When Zn substituting for Ni at the (011) twin boundary in MnP-type NiSi (1.51 solute atoms per nm²) is calculated with PBEsol (remark: not checked against measurements), the ΔE$_{seg}$, most stable site, referenced to the like site in bulk NiSi (negative for binding) is -0.55 eV.